monoclinic hafnium oxide, substitutional Lu on the Hf site, charge +1, spin 1, about C1 symmetry, nucleus: O with 2 Hf at 2.14 to 2.17 Å and 1 Lu at 2.35 Å, with the most spin by r2SCAN on HSE06 geometries (remark: a lower, rearranged state exists; in a test radical the isotropic part was over 25% off the all-electron value) → isotropic ¹⁷O hyperfine coupling a -40.3 MHz, axial ¹⁷O hyperfine coupling b (A∥ = a + 2b) -51.3 MHz
α-Al2O3 in R-3c, Ir on Al's site, charge +3, spin 3/2, about C3 symmetry, nucleus: O with 3 Al at 1.92 to 2.15 Å and 1 Ir at 1.94 Å, 1.94 Å from the atom with the most spin, mean of 3 alike by HSE → isotropic ¹⁷O hyperfine coupling a -2.41 MHz, axial ¹⁷O hyperfine coupling b (A∥ = a + 2b) -3.77 MHz, quadrupole coupling eQVzz/h of ¹⁷O -4.68 MHz, field-gradient asymmetry η 0.58, net spin on the atom (in its Voronoi cell) 0.099 electrons, net s spin on the atom (in its PAW sphere) 0.001 electrons
monoclinic ZrO2 in P21/c, Pb on Zr's site, charge -1, spin 1/2, about C1 symmetry, nucleus: O with 2 Zr at 2.03 to 2.06 Å and 1 Pb at 2.30 Å, 2.3 Å from the atom with the most spin by PBEsol on HSE06 geometries (remark: this charge is never the stable one) → isotropic ¹⁷O hyperfine coupling a -15.6 MHz, axial ¹⁷O hyperfine coupling b (A∥ = a + 2b) -9.26 MHz, net spin on the atom (in its Voronoi cell) 0.062 electrons
magnesium oxide in #225, vacancy–Ti complex (V(Mg)–Ti(Mg)), charge -1, spin 1/2, about Cs symmetry, nucleus: O with 5 Mg at 2.10 to 2.13 Å and 1 Ti at 2.17 Å, 2.17 Å from the atom with the most spin by PBEsol on HSE06 geometries → isotropic ¹⁷O hyperfine coupling a 1.75 MHz, axial ¹⁷O hyperfine coupling b (A∥ = a + 2b) -2.54 MHz, quadrupole coupling eQVzz/h of ¹⁷O -0.76 MHz, net spin on the atom (in its Voronoi cell) 0.020 electrons
ordered Hf0.5Zr0.5O2 in #7, Sc–F complex (Sc(Hf)–F(O)), polar orthorhombic phase, Hf and Zr in alternate (001) planes, charge +1, spin 1/2, on the O site with 2 Hf and 1 Zr at a mean 2.11 Å, about C1 symmetry, nucleus: O with 1 Hf at 2.02 Å, 1 Zr at 2.13 Å and 1 Sc at 2.14 Å, 2.78 Å from the atom with the most spin by HSE (remark: a lower, rearranged state exists) → isotropic ¹⁷O hyperfine coupling a -4.32 MHz, axial ¹⁷O hyperfine coupling b (A∥ = a + 2b) -4.04 MHz, quadrupole coupling eQVzz/h of ¹⁷O 1.77 MHz, field-gradient asymmetry η 0.76, net spin on the atom (in its Voronoi cell) 0.021 electrons, net s spin on the atom (in its PAW sphere) 0.001 electrons
alpha-quartz silica in #154, Cu–Sn complex (Cu(i)–Sn(Si)), charge 0, spin 1/2, about C1 symmetry, nucleus: O with 1 Si at 1.61 Å, 1 Cu at 1.97 Å and 1 Sn at 2.10 Å, 2.1 Å from the atom with the most spin by PBEsol on HSE06 geometries (remark: this charge is never the stable one) → isotropic ¹⁷O hyperfine coupling a -25.1 MHz, axial ¹⁷O hyperfine coupling b (A∥ = a + 2b) -2.28 MHz, net spin on the atom (in its Voronoi cell) 0.014 electrons
rutile TiO2 in P42/mnm, Mn on Ti's site, charge -2, spin 5/2, about D2h symmetry, nucleus: O with 2 Ti at 1.86 to 1.87 Å and 1 Mn at 2.07 Å, 2.07 Å from the atom with the most spin, mean of 2 alike by r2SCAN on HSE06 geometries (remark: in a test radical the isotropic part was over 25% off the all-electron value) → isotropic ¹⁷O hyperfine coupling a -7.13 MHz, axial ¹⁷O hyperfine coupling b (A∥ = a + 2b) -0.18 MHz
argutite (germanium dioxide), substitutional Au on the Ge site, charge -1, spin 1, about D2h symmetry, nucleus: O with 3 Ge at 1.85 to 1.90 Å, 4.39 Å from the atom with the most spin, mean of 2 alike by HSE → isotropic ¹⁷O hyperfine coupling a -9.75 MHz, axial ¹⁷O hyperfine coupling b (A∥ = a + 2b) -1.07 MHz, quadrupole coupling eQVzz/h of ¹⁷O 7.69 MHz, field-gradient asymmetry η 0.06, net spin on the atom (in its Voronoi cell) 0.012 electrons, net s spin on the atom (in its PAW sphere) 0.002 electrons